{"compound": "orthorhombic Ca2BiNbO6", "space_group": "Amm2, no. 38", "system": "La atom occupying a Ca lattice site, on 1 of 8 sublattice sites", "method": "HSE06", "computed gap between filled and empty levels [eV]": 1.667, "net spin moment of the cell [μB]": 1, "largest spin moment on one atom [μB]": 0.338}